compound	symmetry	system	theory	remark	result
(001)Si/Si₃N₄ structure	-	Si vacancy with added 2 H (charge +1; spin moment 1 μB; 3.8 Å into the Si from the interface; nearest its centre are H at 1.0 Å, H at 1.0 Å and Si at 2.2 Å) in a stack	PBEsol on HSE06 geometries	atoms' shifts narrowly missed their lab check; one small model of the interface	initial-state Si 2p binding-energy shift caused by the defect (one atom 2.2 Å from the defect's centre) 0.17 eV; initial-state Si 2p binding-energy shift caused by the defect (one atom 2.4 Å from the defect's centre) -0.13 eV; initial-state Si 2p binding-energy shift caused by the defect (one atom 2.7 Å from the defect's centre) 0.04 eV; initial-state Si 2p binding-energy shift caused by the defect (one atom 3.4 Å from the defect's centre) 0.21 eV; initial-state Si 2p binding-energy shift caused by the defect (one atom 3.5 Å from the defect's centre) 0.90 eV; initial-state Si 2p binding-energy shift caused by the defect (one atom 3.6 Å from the defect's centre) 0.19 eV
H₂O₂-induced Ge–Si bond oxidation in aqueous medium for a cluster mimicking SiGe beneath a native oxide film (Ge(OSiH₃)₃-SiH₃)	-	explicit solvation by 3 extra waters, 1 molar etchant, oxidation in more than one elementary step	PBE0-D3(BJ)/SMD//B3LYP-D4	this method missed its lab check; in ωB97M-V/SMD it lies below a neighboring minimum, so is no barrier from that side	Gibbs energy of the first transition state relative to the separated reactants (Si-O forms and H transfer, 25 °C) 57.0 kJ/mol
gas-phase reaction Mg(triaz)2 → Mg(triaz) + triaz	-	triaz: 1,3-diisopropyltriazenido	r2SCAN-D4//PBE0-D3(BJ)	not checked against measurements	bond dissociation enthalpy at 298 K 393.1 kJ/mol
bare TiN(100)	-	reaction butanal → C4H8O* (in which its C bonds to the surface's N), 1.16 nm² cell	r2SCAN+rVV10	-	Bader charge of the reacting N atom at the transition state -1.65 e; Bader charge of the reacting C atom at the transition state 0.94 e; Bader charge of the reacting O atom at the transition state -1.25 e; Bader charge of the reacting H atom at the transition state -0.07 e
gas-phase reaction Rh(allyl)(chd) + H2 → RhH(chd) + propene	-	chd: 1,3-cyclohexadiene	ωB97M(2)//PBE0-D3(BJ)	not checked against measurements; a lower saddle may have been missed; oxidative addition wasn't searched	activation enthalpy at 298 K (one step, from separated reactants) 178.5 kJ/mol
Ir (iridium)	Fm3̄m	N atoms randomly occupying interstitial sites, c = 5.8/100 per lattice site, no phonons, direction-averaged	PBEsol + Kubo-Greenwood	not checked against measurements	residual resistivity 24.2 μΩ cm; residual resistivity per defect concentration 4.2 μΩ cm per % of sites
gaseous AlMe3(OH2)	-	name: aquatrimethylaluminium	ωB97M-V without VV10//ωB97X-D3(BJ)	-	dipole moment 3.91 D
Al₂O₃ (bulk)	R-3c	etch reaction 1/2 Al2O3(s) + 3 Hacac(g) → Al(acac)3(g) + 1.5 H2O(g)	rev-vdW-DF2//r2SCAN+rVV10	only r2SCAN+rVV10 has a lab check's verdict	overall reaction energy per atom removed -0.24 eV
Σ17 (223) twin boundary in B20 CoSi	-	-	DFT-r2SCAN	r2SCAN probably overstates its magnetism; a lower structure may exist	radius of the largest interstitial hole, to the nearest nucleus 2.10 Å
one Ga atom on free-standing graphene with a N-substituted C monovacancy (3 N atoms replacing the rim atoms)	-	at the transition state for crossing the sheet	r2SCAN+rVV10	-	distance from the sheet's mid-plane 0.01 Å; Bader charge of Ga 1.71 e; Hirshfeld moment of Ga 0.01 μB; net spin moment 0.99 μB; shortest Ga-N distance 1.70 Å; deformation energy of the sheet 1.93 eV
short-circuited Ir(001)/BaTiO₃(001)/Ir(001) capacitor with a tetragonal P4mm film	-	17 cation planes thick, ending in TiO2, fcc Ir strained to fit the film, abrupt single-domain model	LDA on r2SCAN+rVV10 geometries	the same calculation in r2SCAN+rVV10 missed its lab check; carriers spilled into the film in r2SCAN+rVV10, so barriers and fields reflect a pinned band edge, not the interface; includes any change in the interface's bonding	change in the electron barrier on polarization switching (pointing away from the electrode minus toward it) 0.57 eV
the gas-phase dissociation SiHBr3 → SiHBr2 + Br	-	-	ωB97M-V//ωB97X-D3(BJ)	not checked against measurements	bond dissociation energy at 0 K 3.86 eV
amorphous WO3 with 4.1 OH per nm² (a model of tungsten's native oxide)	-	reaction O-H* + Ru(C6H6)(chd) → O-Ru(chd)(C6H6·H)* (Ru(C6H6)(chd) = (benzene)(1,3-cyclohexadiene)ruthenium), 1.46 nm² cell, gas at 10 Pa	transition-state theory on rev-vdW-DF2//r2SCAN+rVV10	this method missed its lab check on sticking probabilities; a lower path may exist; one patch of a glass that a learned potential made; with estimated vibrations	log10 of the rate constant of the reaction from the adsorbed state in s⁻¹ (250 °C) 3.2
H_i in a-In-Ga-O (In:Ga = 1:5)	-	-	HSE06 (relaxed in HSE06)	a learned potential made the glass; not checked against measurements; the RPA puts such levels lower in energy	standard deviation over samples of the transition level (+1/-1, between each charge's most stable site, counting only the hydride at -1) 0.19 eV; standard deviation over samples of the transition level (+1/-1, between each charge's most stable site) 0.19 eV
a-In–Ga–Zn–O with cation ratio In:Ga:Zn = 4:1:1	-	In atom (bonded to 6 O; 3.94 Å from the defect) at interstitial H (charge -1; as H on metal; nearest metals Zn at 1.7 Å, In at 2.1 Å, Ga at 2.2 Å, In at 3.2 Å and In at 3.7 Å)	DFT-r2SCAN	such values missed their lab check, which had only other elements; a learned potential made the glass; usually not the lowest form at this charge; includes a lasting rearrangement of the glass	quadrupole coupling C_Q of ¹¹⁵In 91 MHz; field-gradient asymmetry η 0.19
gas-phase reaction InMe2Cl → InMeCl + Me	-	-	ωB97M-V//PBE0-D3(BJ)	not checked against measurements	bond dissociation enthalpy at 298 K 266.0 kJ/mol; Gibbs energy of reaction at 298 K and 1 bar 220 kJ/mol; Gibbs energy of reaction at 500 K and 1 bar 187 kJ/mol; Gibbs energy of reaction at 700 K and 1 bar 154 kJ/mol
Ru(0001)-p(2×2)-O (θ = 1/4, hcp sites)	-	surface Ru atom (bonded to 9 Ru, and to Cl of the adsorbate; 1.2 Å below the adsorbate-free surface's top heavy atom; one of 2 alike) beside intact adsorbed HfCp2Cl2, coverage = 0.99/nm2	RPBE ΔSCF on r2SCAN+rVV10 geometries	its lab check passed, but had no case like this	core-level Ru 3d5/2 binding energy (from the Fermi level, calibrated to one measured line) 279.69 eV; core-level Ru 3d5/2 binding-energy shift (relative to the substrate's own line) -0.30 eV
polar orthorhombic (Pca21) ZrO2 with Be on 3.12% of the cation sites and compensating vacancies on 1.56% of the O sites	-	(111) film at 0% biaxial strain, one quasi-random Zr31BeO63 cell	r2SCAN+rVV10	not checked against measurements	lattice constant a 5.276 Å; lattice constant b 5.075 Å; lattice constant c 5.064 Å
alpha-quartz GeO2	P3121	interstitial H next to interstitial H, in its lowest form at each charge	DFT-HSE06	the pair may not be bound; not checked against measurements	lowest principal value of the elastic dipole (positive if it expands the crystal) (charge +2, Fermi level at the valence band top) -3.3 eV; middle principal value of the elastic dipole (positive if it expands the crystal) (charge +2, Fermi level at the valence band top) -0.7 eV; highest principal value of the elastic dipole (positive if it expands the crystal) (charge +2, Fermi level at the valence band top) 3.3 eV
SiC (silicon carbide)	F4̄3m	under [111] uniaxial tensile stress	DFT-r2SCAN	-	distance between the Si-C neighbours that the load stretches most (at 0% tensile strain) 1.886 Å; distance between the Si-C neighbours that the load stretches most (at 1% tensile strain) 1.900 Å; distance between the Si-C neighbours that the load stretches most (at 2.5% tensile strain) 1.923 Å; distance between the Si-C neighbours that the load stretches most (at 5% tensile strain) 1.966 Å; distance between the Si-C neighbours that the load stretches most (at 7.5% tensile strain) 2.015 Å; distance between the Si-C neighbours that the load stretches most (at 10% tensile strain) 2.073 Å
a-In–Ga–Zn–O with cation ratio In:Ga:Zn = 3:1:1	-	In atom (bonded to 6 O at 2.13 to 2.26 Å), defect-free, melt-quenched sample 3	HSE06 on r2SCAN geometries	such values missed their lab check, which had only other elements; a learned potential made the glass	quadrupole coupling C_Q of ¹¹⁵In -198 MHz
β-Si3N4(0001) with 6.0 NH2 and 6.0 NH per nm²	-	band of the scissor of NH2 bonded to Si (6 modes per cell) at the reacting site after the step N-MoF5* + NH3 → N-MoF4(NH2)* + HF (earlier: MoF6 binds at N-H and loses F as HF; one surface proton had also moved), 1.5 nm² cell	rev-vdW-DF2	such values missed their lab check in r2SCAN+rVV10; the product may have lower forms	harmonic wavenumber (intensity-weighted mean) 1526 cm-1
gallium–cadmium neutral-atom pair in isolation	-	lowest state identified, atoms colliding head-on, vs. initial relative kinetic energy	scalar-relativistic CCSD(T)	not checked against measurements	distance of closest approach (at 1 eV) 2.154 Å; distance of closest approach (at 3 eV) 1.933 Å; distance of closest approach (at 10 eV) 1.650 Å; distance of closest approach (at 30 eV) 1.388 Å; distance of closest approach (at 100 eV) 1.116 Å; distance of closest approach (at 300 eV) 0.878 Å
O vacancy in the near-interface region of SiO₂ on polar-face 4H-SiC	-	depth 2.5 Å in a-SiO₂ from interface 2 with the C face (0001̄) of 4H-SiC, site with 2 Si neighbours	DFT-HSE06	one site in one model	net spin moment (charge state +1) 1 μB; shortest distance across the vacancy, Si-Si (charge state +1) 3.45 Å; largest Hirshfeld spin of one atom, on Si (charge state +1) 0.43 μB
dehydrated amorphous SiO₂ surface exposing strained silicon atoms and bearing 1.4 free OH groups per square nanometer	-	surface O atom (bonded to 3 Si; 3.7 Å below the adsorbate-free surface's top heavy atom) beside reacted CO2 (inserted into a surface Si-O bond), coverage = 0.69/nm2	r2SCAN ΔSCF on r2SCAN+rVV10 geometries	its lab check passed, but had no case like this; one small patch, and a learned potential made the glass; the surface is metastable, as it has a lower form; other products may be lower	core-level O 1s binding energy (from the vacuum level of the adsorbate-free surface, calibrated to one measured line) 539.04 eV; core-level O 1s binding-energy shift (relative to the substrate's own line) 0.87 eV; initial-state part of the O 1s shift (relative to the substrate's own line) 1.35 eV; final-state (screening) part of the O 1s shift (relative to the substrate's own line) -0.48 eV
gas-phase dissociative electron attachment e⁻ + HfCp2(OH) → HfCp2 + OH⁻	-	-	PBE0-D3(BJ)//ωB97X-D3(BJ)	not checked against measurements; a ground state's spin is unsure	thermochemical threshold energy at 0 K 3.76 eV
amorphous Ga-Zn mixed oxide with a molar Ga-to-Zn ratio of 1:1	-	Ga atom (bonded to 4 O; 2.37 Å from the defect) at interstitial H (charge +1; as a hydroxyl; nearest metals Ga at 2.4 Å, Ga at 2.4 Å, Ga at 2.9 Å, Ga at 3.1 Å and Ga at 3.7 Å)	DFT-r2SCAN	such values missed their lab check; a learned potential made the glass; the sign means little, as η is near 1	quadrupole coupling C_Q of ⁷¹Ga -8.2 MHz; field-gradient asymmetry η 0.98
amorphous In-Zn oxide (In:Zn = 1:3)	-	O atom (bonded to 1 In and 3 Zn at 1.93 to 2.15 Å), defect-free, quenched sample 1	r2SCAN with semicore states	such values missed their lab check; a learned potential made the glass	quadrupole coupling C_Q of ¹⁷O 1.77 MHz
amorphous In-Ga-Zn oxide (In:Ga:Zn = 2:1:1)	-	In atom (neighbours O at 2.05, 2.13, 2.26, 2.28 and 2.40 Å; H at 1.83 Å; nearest metal Ga at 3.05 Å; 1.83 Å from the defect) at an O vacancy holding one H (charge +1; as H on metal; the missing O was bonded to 3 In and 1 Zn; nearest metals In at 1.9 Å, In at 2.2 Å, In at 2.3 Å, Ga at 3.5 Å and Zn at 3.5 Å)	HSE06 ΔSCF on r2SCAN geometries	not checked against measurements; a learned potential made the glass; includes a lasting rearrangement of the glass; without the cell's charged background, about 0.2 eV higher per unit of positive charge	core-level In 3d binding-energy shift (relative to its element's mean in the defect-free film) 0.19 eV
Si(NH₂)₃(NHBH₂) + HF → BH₂(NH₂) + SiF(NH₂)₃ (in water)	-	1 M undissociated species in pure water, implicit solvent only	r2SCAN-D4/SMD//B3LYP-D4	ωB97M-V favors borates' fluorination far too much, to judge by measurements; the continuum hydrates HF too weakly	Gibbs energy of reaction at 25 °C -107.2 kJ/mol
the gas-phase ligand exchange InCp + AlH3 → InH + AlH2Cp	-	-	PBE0-D3(BJ)//ωB97X-D3(BJ)	not checked against measurements	reaction enthalpy at 298 K 74.7 kJ/mol
process S(O)H₂(g) + e⁻ → H₂S(g) + O⁺(g) + 2e⁻	-	-	B2GP-PLYP-D3(BJ)//ωB97X-D3(BJ)	not checked against measurements	thermochemical threshold energy at 0 K 16.32 eV